Calculated properties

| Formula | Space group | Theory | Reflectance (450 nm) [%] | Reflectance (550 nm) [%] | Reflectance (633 nm) [%] | Reflectance (650 nm) [%] |
|---|---|---|---|---|---|---|
| Zn$_{2}$CuRh | I4/mmm | r2SCAN | 47 | 55 | 62 | 62 |
| Ni$_{6}$Si$_{2}$P | P-62m | r2SCAN | 51 | 55 | 59 | 60 |
| BiAlAu$_{6}$ | P4/mmm | r2SCAN | 62 | 68 | 74 | 74 |
| AlZnAgCa | F-43m | r2SCAN | 65 | 75 | 80 | 80 |
| Ga$_{4}$Ag$_{6}$Sr | P-6m2 | r2SCAN | 65 | 71 | 75 | 76 |
| Sc3InO | Cmcm | r2SCAN | 45 | 55 | 55 | 54 |
| Sn$_{6}$MgBa$_{2}$ | P-3m1 | r2SCAN | 58 | 60 | 59 | 59 |
| RhMg$_{3}$La | P2$_{1}$/m | r2SCAN | 56 | 61 | 63 | 63 |